DFT results

* SrCdAsI [R3̄m, No. 166], isolated sheet, 2-layer-thick film: HSE12 electron affinity 4.38 eV
* Pb₄CdTe₅ [C2/m, No. 12]: DFT (PBEsol) (remark: doubtful: it relaxed to a cell whose proportions differ from the given one's by over 8%) theoretical smallest valence-to-conduction band gap at the same k-point 0.643 eV
* BaSrMgPd [R3m, No. 160], neutral Pd-on-Sr antisite (Pd_Sr), 28-atom cell, chemical potentials of the pure elements: PET-MAD-S 1.6 (machine-learned potential) defect formation energy 0.57 eV
* Rb2NaMnF6, (100) film, about 12 Å thick, with Br for the outermost F: HSE06 hybrid DFT (remark: doubtful) E_vac − EF 5.18 eV
* Ni₃Ge₂ [R3̄m, No. 166], (0001) surface, 18.3 Å thin film: HISS (remark: doubtful: it includes the strain energy of another functional's geometry) surface energy γ 1.54 J/m²
* ordered Sn₀.₇₅Ge₀.₂₅SSe [Pm, No. 6]: HSE06+D3 a 6.231 Å, lattice parameter b 3.675 Å, unit-cell edge length c 12.69 Å, crystal density 4.988 g/cm3, average nearest-neighbor distance 2.541 Å, lattice parameter β (conventional cell) 90.52 degrees
* Mn₆B₂Si [Immm, No. 71], neutral Si vacancy (V_Si) (10-fold site), 36-atom simulation cell: PBEsol+DMFT long-time d-shell moment in the paramagnet (maximum over sites) 1.667 Bohr magnetons, max. d-shell μ_inst 2.488 Bohr magnetons
* Mn₂Fe₅Al [I4/mmm, No. 139], (100) surface, 7.7 Å thin film: HSE06 hybrid DFT (remark: doubtful) E_vac − EF 4.55 eV
* Ag2Cu7 [Immm]: EAM (force field) bulk modulus K 132 GPa
* Ca₂GaAl₂ [C2/m, No. 12]: HSE06 hybrid DFT average DOS within approximately ±0.4 eV of the Fermi level 0.340 states/eV per atom
* Ca₂Ni₄InSb₃ [P4̄m2, No. 115], neutral Ni vacancy (V_Ni) (site 1 of 3), 30-atom simulation cell: DFT (PBEsol) average DOS within approximately ±0.4 eV of the Fermi level 0.558 states/eV per atom
* MoNi₂Si₂ [P4/mbm, No. 127], (100) surface, 6.7 Å thin film: r2SCAN meta-GGA surface energy γ 2.33 J/m²